{"compound": "wurtzite ZnO", "space_group": "#186", "system": "nitrogen-copper pair (N(O)–Cu(Zn)), charge 0, Cs symmetry, atom: the defect's N, with 1 Cu and 3 Zn as neighbours", "method": "r²SCAN", "largest eigenvalue of the on-site force-constant matrix (all other atoms held fixed) [eV/Å²]": 16.6, "second-largest eigenvalue of the single-atom Hessian (all other atoms frozen) [eV/Å²]": 12.8, "smallest eigenvalue of the on-site force-constant matrix with all other atoms held fixed [eV/Å²]": 12.5}
{"compound": "2H-MoS₂", "system": "hydrogen-selenium pair (Hᵢ–Se(S)), 2H polytype, at the measured lattice, charge 0, C1 symmetry, atom: the defect's H, with 1 S as neighbours", "method": "r²SCAN", "largest eigenvalue of the on-site force-constant matrix (all other atoms held fixed) [eV/Å²]": 15.6, "second-largest eigenvalue of the single-atom Hessian (all other atoms frozen) [eV/Å²]": 1.42, "smallest eigenvalue of the on-site force-constant matrix with all other atoms held fixed [eV/Å²]": 1.05, "EZP(H) − EZP(D) in the harmonic approximation [meV]": 57}
{"compound": "cubic GaAs", "system": "oxygen-magnesium pair (O(As)–Mg(Ga)), charge -2, Cs symmetry, atom: the defect's O, with 2 Ga and 1 Mg as neighbours", "method": "r²SCAN", "largest eigenvalue of the on-site force-constant matrix (all other atoms held fixed) [eV/Å²]": 15.2, "second-largest eigenvalue of the single-atom Hessian (all other atoms frozen) [eV/Å²]": 11.4, "smallest eigenvalue of the on-site force-constant matrix with all other atoms held fixed [eV/Å²]": 2.66}
{"compound": "ordered Hf₀.₅Zr₀.₅O₂", "space_group": "#7", "system": "titanium-nitrogen pair (Ti(Hf)–N(O)), polar orthorhombic phase, Hf and Zr in alternate (001) planes, charge +1, at a 3-fold site of O, C1 symmetry, atom: the defect's N, with 1 O, 1 Ti, 1 Hf and 1 Zr as neighbours", "method": "r²SCAN", "largest eigenvalue of the on-site force-constant matrix (all other atoms held fixed) [eV/Å²]": 23.5, "second-largest eigenvalue of the single-atom Hessian (all other atoms frozen) [eV/Å²]": 14.7, "smallest eigenvalue of the on-site force-constant matrix with all other atoms held fixed [eV/Å²]": 8.79}
{"compound": "monoclinic ZrO₂", "system": "oxygen-silicon pair (Oᵢ–Si(Zr)), charge +1, at a 3-fold site of O, C1 symmetry, atom: the defect's Si, with 6 O as neighbours", "method": "r²SCAN", "largest eigenvalue of the on-site force-constant matrix (all other atoms held fixed) [eV/Å²]": 33.2, "second-largest eigenvalue of the single-atom Hessian (all other atoms frozen) [eV/Å²]": 20.7, "smallest eigenvalue of the on-site force-constant matrix with all other atoms held fixed [eV/Å²]": 18.4}
{"compound": "cubic Y₂O₃", "space_group": "#206", "system": "nitrogen-nitrogen pair (N(O)–N(O)), charge +3, C1 symmetry, atom: one of the defect's two N, with 1 N and 3 Y as neighbours", "method": "r²SCAN", "largest eigenvalue of the on-site force-constant matrix (all other atoms held fixed) [eV/Å²]": 91.4, "second-largest eigenvalue of the single-atom Hessian (all other atoms frozen) [eV/Å²]": 6.24, "smallest eigenvalue of the on-site force-constant matrix with all other atoms held fixed [eV/Å²]": 1.29}
{"compound": "hexagonal La2O3", "space_group": "P-3m1", "system": "Al on La's site next to Ge on La's site, charge -3, at a 4-fold site of O, C1 symmetry, atom: the defect's Al, with 4 O as neighbours", "method": "r²SCAN", "largest eigenvalue of the on-site force-constant matrix (all other atoms held fixed) [eV/Å²]": 30.2, "second-largest eigenvalue of the single-atom Hessian (all other atoms frozen) [eV/Å²]": 24.3, "smallest eigenvalue of the on-site force-constant matrix with all other atoms held fixed [eV/Å²]": 20.0}
{"compound": "diamond-cubic Ge", "system": "oxygen-phosphorus pair (Oᵢ–P(Ge)), at the measured lattice, charge +1, Cs symmetry, atom: the defect's P, with 1 O and 3 Ge as neighbours", "method": "r²SCAN", "largest eigenvalue of the on-site force-constant matrix (all other atoms held fixed) [eV/Å²]": 36.8, "second-largest eigenvalue of the single-atom Hessian (all other atoms frozen) [eV/Å²]": 13.9, "smallest eigenvalue of the on-site force-constant matrix with all other atoms held fixed [eV/Å²]": 13.2}
{"compound": "wurtzite GaN", "system": "fluorine-zinc pair (Fᵢ–Zn(Ga)), charge 0, C1 symmetry, atom: the defect's F, with 1 N and 1 Zn as neighbours", "method": "r²SCAN", "remark": "the structure may be metastable in r2SCAN", "largest eigenvalue of the on-site force-constant matrix (all other atoms held fixed) [eV/Å²]": 25.5, "second-largest eigenvalue of the single-atom Hessian (all other atoms frozen) [eV/Å²]": 5.09, "smallest eigenvalue of the on-site force-constant matrix with all other atoms held fixed [eV/Å²]": 1.87}
{"compound": "wurtzite AlN", "space_group": "#186", "system": "vacancy-silicon pair (v(N)–Si(Al)), charge -1, Cs symmetry, atom: the defect's Si, with 3 N as neighbours", "method": "r²SCAN", "largest eigenvalue of the on-site force-constant matrix (all other atoms held fixed) [eV/Å²]": 18.8, "second-largest eigenvalue of the single-atom Hessian (all other atoms frozen) [eV/Å²]": 16.0, "smallest eigenvalue of the on-site force-constant matrix with all other atoms held fixed [eV/Å²]": 15.0}
{"compound": "C-type Sc₂O₃", "system": "nitrogen-aluminum pair (N(O)–Al(Sc)), charge 0, C1 symmetry, atom: the defect's N, with 1 Al, 3 Sc and 2 O as neighbours", "method": "r²SCAN", "largest eigenvalue of the on-site force-constant matrix (all other atoms held fixed) [eV/Å²]": 16.6, "second-largest eigenvalue of the single-atom Hessian (all other atoms frozen) [eV/Å²]": 9.50, "smallest eigenvalue of the on-site force-constant matrix with all other atoms held fixed [eV/Å²]": 8.62}
{"compound": "C", "space_group": "#227", "system": "oxygen on a lattice site, charge -1, Cs but nearly C2v symmetry, atom: the defect's O, with 2 C as neighbours", "method": "r²SCAN", "largest eigenvalue of the on-site force-constant matrix (all other atoms held fixed) [eV/Å²]": 41.9, "second-largest eigenvalue of the single-atom Hessian (all other atoms frozen) [eV/Å²]": 27.3, "smallest eigenvalue of the on-site force-constant matrix with all other atoms held fixed [eV/Å²]": 7.75}